Calculated properties

Calculations on N adatom overlayer on Ni(111) (A = 0.85 nm²) with RPBE//rev-vdW-DF2 (remark: not checked against measurements; at best metastable in rev-vdW-DF2; lies above a mixture of thinner and denser layers in rev-vdW-DF2; may be far too high, as forms that rebuild the surface were set aside) yield an adsorbate formation energy averaged over the layer, 13.0 nm⁻², with the chemical potential set by N₂(g) of 0.92 eV.
With rev-vdW-DF2, we obtain for the reaction tmeda* → CH3N(CH3)CH2CHN(CH3)CH3* + H* on Al/Ni-terminated NiAl(110) (tmeda: tetramethylethylenediamine) (remark: not checked against measurements) a reaction energy for separately adsorbed reactants and products of 0.24 eV.
With r2SCAN on HSE06 geometries, we obtain for the point defect Nᵢ in AlN (charge -2, spin 1/2, about Cs symmetry, nucleus: Al with 4 N at 1.75 to 1.92 Å, 1.75 Å from the atom with the most spin) (remark: this charge is never the stable one; the isotropic part lacks core polarization) a ²⁷Al isotropic hyperfine coupling constant of -17.6 MHz and a ²⁷Al dipolar hyperfine coupling b (A_∥ = a_iso + 2b) of 2.42 MHz.
Calculations on substitutional N on an O site with added H near the amorphous Al₂O₃/amorphous InGaZnO₄ interface (a-InGaZnO₄ side of interface 2, d = 2.7 Å) with DFT-HSE06 (remark: one site in one model; includes a wider rearrangement of the stack; an unsure charge correction; its depth differs with its charge; not checked against measurements) yield a reaction energy for defect passivation using H₂ molecules as source or sink of atoms, Fermi level at the middle of the amorphous InGaZnO₄ band gap (exothermic negative) of -2.03 eV.
With r2SCAN+rVV10, we obtain for one Ir atom on free-standing pristine monolayer 1H-MoS2, at 4% biaxial tension (where it lands, in a periodic sheet of 81 atoms) a top filled electronic level, measured from the vacuum level on the side where the atom sits of -5.62 eV and an energy of the lowest unoccupied state referenced to the atom-side vacuum level of -5.29 eV.
Calculations on monoclinic (P21/c) Hf0.5Zr0.5O2 with Ti on 25% of the cation sites (stress-free, one quasi-random Hf12Zr12Ti8O64 cell) with r2SCAN+rVV10 yield a mean static dielectric constant at fixed strain of 22.8, a minimum principal static dielectric constant (clamped, constant strain) of 17.1, a median principal value of the static relative permittivity tensor, constant strain of 23.8 and a greatest principal value of the static relative permittivity tensor at zero strain change of 27.5.
Calculations on the aqueous cleavage of the Si-C bond of Si(OH)3-CH=CH2 (a cluster model of a low-k film, as made or after a plasma) by water (3 further explicit waters, in pure water, an alternative to the lowest path found, direct path with no adduct) with ωB97M-V/SMD//B3LYP-D4 (remark: this method missed its lab check) yield a Gibbs energy of activation at 25 °C taken as the largest increase from the reactants or any preceding minimum of 173.4 kJ mol⁻¹.
With optB88-vdW//r2SCAN+rVV10, we obtain for the reaction C4H4N* + H2 → pyrrole + H* at a full inhibitor layer of pyrrole (bound by pyrrole → C4H4N* + ½ H2; 4.6 per nm²) on clean (110) facet of Mo (supercell area of 1.54 nm²) (remark: r2SCAN+rVV10 missed its lab check on layers' densities and losses) a reaction energy to the adsorbed products, relative to the separated reactants of -0.32 eV, an overall reaction energy, separated reactants to separated products of 0.37 eV and a byproduct desorption energy, E_des of 0.69 eV.
With ωB97M-V//ωB97X-D3(BJ), we obtain for the reaction SnF₂(NH₂)₂(g) + e⁻ → SnF₂(NH₂)(g) + NH₂⁻(g) (remark: not checked against measurements) a thermochemical threshold E_th(0 K) of 2.42 eV.
Calculations on the gas-phase ligand exchange MoOCl4 + Al(CH3)3 → MoO(CH3)Cl3 + Al(CH3)2Cl with r2SCAN-D4//ωB97X-D3(BJ) (remark: not checked against measurements) yield a molar reaction enthalpy Δ_rH at T = 298 K of -74.8 kJ mol⁻¹.
With ωB97M-V/SMD//B3LYP-D4, we obtain for the aqueous cleavage of the Ge-H bond of GeH(GeH3)2-H (a cluster model of germanium) by HF2⁻ (4 further explicit waters, etchant at 1 mol/L, direct path with no adduct) (remark: this method missed its lab check; the change with temperature is unreliable; ωB97M-V's barriers for Ge and SiGe are far above those from measured etch rates) a Gibbs energy of activation at 80 °C taken as the largest increase from the reactants or any preceding minimum of 142.0 kJ mol⁻¹ and a log₁₀(k_TST/s⁻¹) per bond (80 °C, [etchant] = 1 M) of -8.1.
With DFT (LDA), we obtain for polar orthorhombic (Pca21) Hf0.5Zr0.5O2 with Zn on 3.12% of the cation sites and compensating vacancies on 1.56% of the O sites (stress-free, one quasi-random Zr16Hf15ZnO63 cell) (remark: not checked against measurements) an average high-frequency dielectric constant ε_∞ of 5.29.
Calculations on O_i defect in amorphous In-Ga-Zn oxide, cation ratio In:Ga:Zn = 1:3:2 (at a site where it rests at charge 0 as a peroxide ion, with O bonded to Ga at 1.87 Å, Zn at 2.13 Å, In at 2.46 Å, and O bonded to In at 2.18 Å, In at 2.26 Å) with HSE06 (relaxed in HSE06) (remark: a learned potential made the glass; not checked against measurements, and a related check on crystals missed; one site in one model) yield a (0/-) thermodynamic transition level below the conduction band edge of 0.85 eV, a (-/2-) thermodynamic transition level below the conduction band edge of 1.57 eV, a (0/2-) thermodynamic transition level above the valence band edge of 1.67 eV, a (0/-) thermodynamic transition level above the valence band edge of 2.03 eV and a (-/2-) thermodynamic transition level above the valence band edge of 1.31 eV.
Calculations on the surface reaction SiH₃N(CH₃)₂* → SiH₂N(CH₃)₂* + H* on the Ni-terminated δ-Ni₂Si(100) surface (axes b < a < c) with harmonic transition-state theory on RPBE//rev-vdW-DF2 (remark: it probably has a faster way to split) yield a log10 k_f(200 °C) in s⁻¹ of 13.0, a log10 k_f(300 °C) in s⁻¹ of 13.1, a log10 k_f(400 °C) in s⁻¹ of 13.1, a log10(k_rev/s⁻¹) at 300 °C, per site at unit coverages of 7.4 and a log10 of the reaction probability per incident gas molecule at 300 °C of 0.0.
With r2SCAN+rVV10, we obtain for hydroxylated bixbyite Y2O3(111), with 3.1 bridging OH per nm², after adsorbing 2.1 HF per nm² (1.94 nm² cell) a back bonds broken per computational cell of 0.0.
With ωB97X-D3(BJ), we obtain for gaseous RuH2F⁺ (quintet, rearranged, cation of: fluorodihydridoruthenium) a harmonic vibrational wavenumber (mode 1 of 6, in increasing order) of 51 cm^-1, a harmonic vibrational wavenumber (mode 2 of 6, in increasing order) of 95 cm^-1, a harmonic vibrational wavenumber (mode 3 of 6, in increasing order) of 675 cm^-1, a harmonic vibrational wavenumber (mode 4 of 6, in increasing order) of 748 cm^-1, a harmonic vibrational wavenumber (mode 5 of 6, in increasing order) of 958 cm^-1 and a harmonic vibrational wavenumber (mode 6 of 6, in increasing order) of 4014 cm^-1.